DFT results

Co₁₇La₂ [R3̄m]
functional: PBEsol, harmonic
softest optical mode frequency at q = 0 in GGA-PBEsol (negative if unstable): 84 1/cm
highest Γ-point phonon frequency without LO-TO splitting (PBEsol): 321 1/cm
lowest cell-doubling zone-boundary phonon frequency from PBEsol (imaginary frequencies given as negative): 67 1/cm
PBEsol frequency of the most unstable phonon mode (negative, or 0 if no mode is unstable): 0 1/cm
maximum phonon frequency (PBEsol): 330 1/cm
PBEsol mean phonon frequency ⟨ω⟩: 184 1/cm